Relaxed structures from a DFT study of an O vacancy near the interface of orthorhombic HfO2(100) on amorphous SiO2

They can include metastable forms and reference structures, such as a clean host or a free molecule. Learned potentials proposed many of the starting structures, and made any amorphous part.

A periodic cell (Hf100O347Si74, charge +2), relaxed in HSE06:
521
Lattice="11.312 11.2991 0 -11.2096 11.2991 0 0 0 25.829" pbc="T T T"
O -1.617 7.972 0.014
O -1.552 19.256 0.018
O -0.032 21.493 0.048
O 6.809 12.346 0.111
O 2.863 6.008 0.156
O -6.311 7.631 0.221
O 4.937 7.629 0.202
O 7.239 8.832 0.229
O -4.496 12.374 0.156
O 2.945 17.3 0.151
O 0.339 6.767 0.326
O -4.015 8.849 0.275
O -1.929 13.203 0.259
O 9.358 13.211 0.316
O 0.42 18.061 0.309
O -8.801 10.913 0.387
O 2.458 10.917 0.409
O -6.358 15.431 0.418
O 4.949 15.447 0.404
Hf -8.814 13.132 0.942
Hf -2.177 4.12 0.975
Hf 1.091 4.971 0.989
Hf 2.457 13.118 0.963
Hf -2.126 15.408 0.952
Hf 1.164 16.256 0.972
Hf -7.698 9.294 1.111
Hf 3.551 9.295 1.112
Hf -0.003 8.584 1.175
Hf 0.049 19.849 1.211
Hf 4.615 5.864 1.281
Hf -4.447 10.686 1.271
Hf 6.819 10.667 1.26
Hf 5.941 14.088 1.347
Hf 4.683 17.161 1.302
Hf -3.061 7.385 1.415
Hf -0.78 11.911 1.412
Hf -5.331 14.09 1.358
Hf -3.019 18.67 1.395
Hf 10.483 11.894 1.452
O -2.492 10.713 1.739
O 8.768 10.699 1.747
O -6.991 12.892 1.765
O 4.287 12.906 1.78
O -0.331 14.991 1.837
O -0.39 3.706 1.864
O -4.702 6.199 1.893
O 1.854 8.423 1.898
O -4.657 17.478 1.868
O 1.919 19.719 1.89
O 0.955 1.086 2.445
O 2.017 3.382 2.429
O -5.946 10.045 2.402
O 5.314 10.05 2.395
O 0.999 12.388 2.429
O -3.535 14.615 2.416
O 7.72 14.62 2.42
O 2.069 14.679 2.432
O -2.404 5.592 2.586
O 3.202 5.559 2.646
O -1.362 7.907 2.553
O 4.155 7.869 2.641
O -0.257 10.195 2.649
O -2.355 16.885 2.567
O 3.241 16.855 2.64
O -1.333 19.195 2.558
O -7.101 7.864 2.65
O -4.753 12.313 2.723
O 6.525 12.307 2.704
O -0.21 21.479 2.68
O 0.722 6.109 2.944
O 0.766 17.421 2.927
O -3.774 8.653 2.987
O 7.473 8.651 2.96
O -8.239 10.667 3.015
O 3.026 10.681 3.015
O -5.918 15.298 3.023
O 5.34 15.315 3.007
O -1.486 1.617 3.114
O -1.437 12.918 3.091
Hf 0.264 2.835 3.619
Hf -4.227 5.097 3.649
Hf 2.418 7.291 3.613
Hf -6.619 11.804 3.599
Hf 4.657 11.808 3.599
Hf 0.31 14.13 3.607
Hf -4.176 16.389 3.639
Hf 2.472 18.589 3.613
Hf -2.009 9.661 3.704
Hf 9.24 9.651 3.714
Hf 3.422 4.052 4.009
Hf -0.993 6.279 4.02
Hf -5.62 8.553 3.968
Hf 5.637 8.551 3.959
Hf -9.993 10.826 3.982
Hf 1.267 10.829 3.969
Hf -3.285 13.102 4.013
Hf 7.975 13.103 4.018
Hf 3.473 15.352 4.01
Hf -0.945 17.571 4.014
O -0.953 4.222 4.526
O -5.452 6.499 4.487
O 5.812 6.498 4.474
O 1.254 8.75 4.498
O -3.185 11.055 4.523
O 8.073 11.056 4.524
O -7.72 13.26 4.455
O 3.547 13.263 4.452
O -0.903 15.518 4.513
O 1.307 20.044 4.501
O 0.514 1.277 5.015
O -1.728 8.077 5.045
O -6.211 10.316 5.013
O 5.052 10.313 5.009
O 0.569 12.576 5.002
O -3.933 14.852 5.045
O 7.326 14.853 5.049
O -1.677 19.368 5.046
O 2.743 5.798 5.105
O 2.796 17.098 5.104
O 1.674 3.531 5.211
O -2.822 5.806 5.204
O -7.33 8.048 5.246
O 3.93 8.046 5.236
O -0.58 10.338 5.237
O 1.727 14.83 5.21
O -2.77 17.1 5.196
O -0.532 21.631 5.249
O -5.047 12.591 5.306
O 6.209 12.592 5.296
O 0.18 6.515 5.72
O -4.338 8.793 5.68
O 6.931 8.792 5.666
O -8.797 11.043 5.712
O 2.463 11.045 5.705
O -2.073 13.321 5.742
O -6.551 15.546 5.711
O 4.712 15.548 5.711
O 0.23 17.807 5.716
O 9.18 13.32 5.752
Hf -2.194 4.07 6.284
Hf 4.553 6.316 6.262
Hf 0.073 8.598 6.253
Hf -4.436 10.85 6.267
Hf 6.825 10.849 6.264
Hf -8.916 13.087 6.266
Hf 2.348 13.085 6.258
Hf -2.142 15.366 6.278
Hf 4.603 17.617 6.269
Hf 0.126 19.891 6.256
Hf 1.355 5.109 6.648
Hf -3.177 7.399 6.587
Hf -7.624 9.636 6.607
Hf 3.636 9.636 6.598
Hf -0.888 11.924 6.594
Hf 10.37 11.923 6.6
Hf -5.377 14.163 6.649
Hf 1.408 16.406 6.649
Hf -3.126 18.692 6.582
Hf 5.882 14.165 6.652
O -4.868 6.212 7.113
O 1.912 8.524 7.126
O -4.813 17.503 7.103
O 1.961 19.823 7.134
O -0.366 3.96 7.165
O -2.62 10.79 7.161
O 8.638 10.786 7.162
O -7.1 13.036 7.181
O 4.162 13.037 7.177
O -0.314 15.258 7.161
O 0.825 1.132 7.58
O -1.4 7.933 7.628
O -5.87 10.203 7.637
O 5.393 10.2 7.631
O 0.878 12.434 7.57
O -1.349 19.227 7.627
O 3.14 5.638 7.673
O -3.604 14.723 7.697
O 7.653 14.729 7.705
O 3.191 16.94 7.678
O -2.519 5.666 7.817
O 4.261 7.941 7.834
O -0.263 10.173 7.793
O -2.466 16.961 7.814
O -0.215 21.468 7.8
O 1.979 3.374 7.912
O -7.003 7.945 7.85
O -4.714 12.452 7.946
O 6.547 12.452 7.939
O 2.032 14.677 7.919
O 0.763 6.24 8.334
O -3.764 8.531 8.33
O 7.498 8.526 8.32
O 0.816 17.539 8.336
O -1.525 1.739 8.414
O -8.195 10.779 8.364
O 3.069 10.779 8.355
O -1.47 13.037 8.41
O -5.975 15.237 8.412
O 5.284 15.24 8.418
Hf 0.177 2.869 8.924
Hf -4.349 5.202 8.891
Hf 2.494 7.397 8.854
Hf -2.068 9.7 8.857
Hf 9.19 9.694 8.854
Hf -6.49 11.935 8.934
Hf 4.771 11.936 8.93
Hf 0.232 14.166 8.924
Hf -4.293 16.491 8.886
Hf 2.546 18.694 8.863
Hf -10.043 10.776 9.133
Hf 1.222 10.78 9.128
Hf -1.094 6.398 9.165
Hf -1.041 17.689 9.164
Hf 3.41 4.015 9.328
Hf -5.583 8.669 9.282
Hf 5.678 8.666 9.268
Hf -3.311 13.211 9.326
Hf 7.944 13.22 9.324
Hf 3.462 15.318 9.339
O 1.212 8.731 9.644
O -5.598 6.574 9.685
O 5.675 6.573 9.671
O 1.263 20.025 9.654
O -0.989 4.332 9.812
O -0.929 15.628 9.815
O -3.014 11.215 9.95
O 8.245 11.219 9.944
O -7.695 13.245 9.981
O 3.571 13.249 9.975
O 0.623 1.212 10.089
O 0.694 12.517 10.08
O 2.717 5.809 10.232
O -1.701 8.14 10.217
O -6.116 10.434 10.227
O 5.145 10.43 10.222
O 2.769 17.113 10.245
O -1.652 19.43 10.216
O -0.59 10.341 10.327
O -0.548 21.633 10.328
O -2.889 5.958 10.37
O -3.939 14.995 10.382
O 7.313 15.006 10.392
O -2.832 17.244 10.372
O -7.4 8.174 10.54
O 3.868 8.165 10.506
O 1.591 3.524 10.602
O -5.051 12.747 10.595
O 6.207 12.753 10.585
O 1.655 14.825 10.62
O 6.972 8.918 10.942
O 0.002 6.545 10.996
O -4.296 8.922 10.953
O -6.58 15.59 11.031
O 0.055 17.842 11
O -2.163 2.205 11.127
O -9.016 10.806 11.107
O 2.269 10.816 11.097
O -2.102 13.499 11.127
O 4.674 15.59 11.053
Hf 4.438 6.379 11.409
Hf 0.125 8.636 11.412
Hf 4.485 17.685 11.434
Hf 0.168 19.932 11.412
Hf -2.262 4.266 11.461
Hf -9.057 12.843 11.488
Hf 2.217 12.843 11.491
Hf -2.205 15.553 11.466
Hf -4.563 10.924 11.648
Hf 6.714 10.927 11.625
Hf -1.277 11.704 11.644
Hf 9.985 11.711 11.633
Hf 1.224 5.251 11.826
Hf -3.06 7.543 11.821
Hf 1.272 16.549 11.835
Hf -3.014 18.826 11.813
O -4.908 6.348 12.148
Hf -5.332 14.334 12.069
Hf 5.938 14.348 12.081
O -4.853 17.635 12.134
O 1.815 8.22 12.284
Hf -7.943 9.471 12.309
Hf 3.345 9.466 12.277
O 1.841 19.522 12.322
O -0.463 3.986 12.491
O -0.396 15.273 12.49
O 0.263 1.477 12.591
O -2.833 11.047 12.567
O 8.437 11.04 12.561
O 0.33 12.773 12.579
O 3.001 5.787 12.802
O 3.041 17.094 12.825
O -2.502 5.795 12.947
O -1.392 8.164 12.866
O -0.299 10.293 12.896
O -7.778 12.279 12.946
O -1.349 19.453 12.867
O -0.26 21.591 12.899
O 5.175 10.361 13.044
O 3.519 12.308 12.951
O -2.459 17.077 12.958
O 4.599 7.718 13.131
O -6.113 10.352 13.061
O -5.152 12.557 13.094
O 6.146 12.566 13.081
O 1.862 3.272 13.245
O -6.669 7.714 13.169
O -3.774 15.081 13.188
O 7.5 15.1 13.204
O 1.938 14.545 13.283
Si 0.253 2.867 13.385
Si 0.322 14.154 13.389
Si 6.076 7.2 13.542
O -3.988 8.247 13.534
O 7.27 8.232 13.529
O -6.704 14.687 13.55
Si -5.181 7.212 13.559
O 4.581 14.695 13.59
O 0.796 5.839 13.748
Si 4.852 11.818 13.733
Si -6.447 11.811 13.75
O 0.832 17.12 13.762
Si -0.941 9.268 13.987
Si -0.932 20.576 13.974
Si -3.461 5.156 14.106
Si -3.434 16.428 14.101
O -8.555 9.837 14.21
O 2.742 9.849 14.157
Si 3.136 3.499 14.349
Si 2.274 6.11 14.287
Si 2.304 17.396 14.31
Si 3.206 14.783 14.387
O -4.797 5.99 14.601
O -4.766 17.277 14.587
O -0.336 2.674 14.837
O 0.328 8.727 14.812
O -0.257 13.96 14.835
O 0.314 20.067 14.866
O 2.877 4.873 15.146
Si 1.905 8.912 15.145
O -2.06 9.62 15.104
O 9.13 9.625 15.073
O 2.547 7.421 15.164
O 2.92 16.163 15.169
O 2.528 18.707 15.21
Si 1.905 20.202 15.179
O -2.562 5.021 15.441
O -6.474 11.988 15.38
O 4.889 12.005 15.37
O -8.409 13.637 15.439
O -2.56 16.262 15.45
O 2.937 13.631 15.521
O 0.278 0.285 15.933
O 0.424 11.602 15.971
Si -0.314 1.765 16.157
Si -0.231 13.053 16.164
Si -7.158 13.137 16.321
Si 4.239 13.145 16.33
O -1.729 7.373 16.409
O -1.793 18.655 16.371
O -6.244 14.484 16.492
O 5.082 14.543 16.497
Si -2.131 20.226 16.538
Si -2.039 8.958 16.591
O -1.782 12.845 16.566
O 9.456 12.824 16.605
Si -1.846 5.795 16.673
O 1.838 9.523 16.669
Si -1.872 17.072 16.672
O 1.775 20.817 16.726
O -0.477 4.991 17.011
O -0.469 16.343 17.026
Si 0.478 21.712 17.044
Si 0.603 10.458 17.124
O 7.548 14.532 17.131
O -3.798 14.407 17.213
O 0.477 2.592 17.297
O 7.634 9.118 17.317
O 0.541 13.933 17.281
O -3.462 9.152 17.399
O -0.808 9.673 17.383
O -0.92 20.958 17.384
Si 6.117 15.081 17.6
Si -5.242 14.928 17.673
O -7.584 12.711 17.84
Si -2.62 13.488 17.779
Si 8.63 13.551 17.771
O 4.021 12.64 17.897
O -5.135 5.334 18.044
Si -0.257 3.801 18.091
O -2.597 5.619 18.086
Si -0.234 15.114 18.065
O -5.177 16.499 18.09
O -2.644 16.925 18.07
O -10.571 11.325 18.447
O 0.959 11.262 18.491
O -3.276 12.305 18.646
O 7.801 12.414 18.589
O -1.6 14.427 18.624
O -1.629 3.091 18.666
Si 6.876 8.882 18.747
Si -4.145 8.946 18.874
Si -3.886 5.885 18.974
O 5.253 8.956 19.03
O -5.697 14.108 18.99
O 5.754 14.283 18.971
Si -3.943 17.135 18.961
O -5.767 9.069 19.164
O 0.606 4.297 19.332
O -3.886 7.433 19.335
O 7.229 7.419 19.27
Si -6.982 13.193 19.284
Si 4.608 13.235 19.282
O 0.63 15.589 19.315
O 1.157 6.898 19.668
O 7.434 10.088 19.713
O 1.457 18.085 19.706
O -3.435 9.983 19.881
Si -10.522 10.821 19.913
Si 0.297 10.964 19.932
Si -2.81 11.464 19.936
Si 7.252 11.66 19.864
O -1.222 11.424 19.972
O 0.676 20.576 19.993
O 0.394 9.375 20.094
O -6.526 11.869 20.068
O 5.509 12.012 20.12
Si 1.102 5.426 20.347
O -7.956 13.975 20.338
O -3.79 5.07 20.362
O -8.155 8.745 20.389
O 2.941 8.745 20.392
O 3.643 13.782 20.44
O -3.809 16.398 20.379
Si 1.203 16.617 20.371
Si 4.545 8.727 20.499
Si 1.4 8.232 20.555
Si -6.527 8.807 20.587
Si 1.685 19.412 20.574
O 2.595 5.117 20.842
O 2.631 16.124 20.88
O 1.039 11.75 21.117
O -10.442 11.735 21.163
O -3.304 12.228 21.242
O 7.958 12.219 21.185
O -6.179 15.671 21.192
O 5.141 15.751 21.172
O 5.074 7.438 21.303
O -6.057 7.461 21.338
Si 3.515 3.926 21.381
Si 3.71 15.117 21.45
O 5.064 9.931 21.483
O 0.16 5.48 21.663
O -6.198 9.963 21.671
Si -6.564 11.523 21.65
Si -4.677 15.953 21.664
Si 6.652 15.97 21.656
O 0.247 16.798 21.658
Si 4.867 11.473 21.751
O 0.967 7.927 22.08
O 3.377 11.77 22.119
O 1.108 19.222 22.061
O -8.069 11.709 22.171
O -4.025 14.608 22.241
O 7.224 14.569 22.221
Si -4.04 13.014 22.406
Si 1.802 11.976 22.498
O -5.561 12.451 22.498
Si 7.335 13.001 22.467
Si -9.578 11.978 22.587
O 5.882 12.283 22.677
O -4.714 5.809 22.798
Si 0.404 6.593 22.825
O -4.754 17.125 22.779
Si 0.515 17.893 22.828
Si -5.773 7.04 22.884
Si 5.395 7.048 22.854
O 3.28 3.68 22.968
O 3.567 14.899 23.041
O 1.315 2.154 23.114
O 1.543 13.457 23.082
O 4.04 6.69 23.623
O 1.396 10.899 23.634
O 4.163 17.976 23.623
O -0.952 6.72 23.673
O -5.085 8.244 23.732
O 6.087 8.277 23.678
O -10.04 10.871 23.658
O -0.838 18.052 23.669
O 1.586 6.225 23.839
O -3.193 12.721 23.751
O 8.254 12.754 23.754
O 1.71 17.511 23.814
Si 2.454 2.865 24.105
Si 2.628 14.126 24.136
Si 2.791 6.96 24.654
Si 2.906 18.251 24.651
O -7.969 13.006 24.876
O 3.385 12.979 24.942
O 2.731 19.776 25.134
O 2.639 8.485 25.153
Si -5.388 8.68 25.243
Si 5.849 8.678 25.216
Si 1.191 11.062 25.221
Si -1.124 6.422 25.271
Si -10.109 11.044 25.259
Si -3.317 13.223 25.255
Si 8.005 13.216 25.276
Si -1.046 17.717 25.264
O 1.859 3.572 25.48
O -0.624 4.783 25.53
O 1.975 14.859 25.474
O -0.55 16.079 25.512
O -6.061 10.099 25.629
O 5.19 10.099 25.622
O -3.8 14.719 25.624
O 7.488 14.704 25.61
O 0.659 12.525 25.722
O 0.582 1.21 25.753
O -2.664 5.882 25.824
O -0.066 10.215 25.815
O -2.594 17.172 25.796
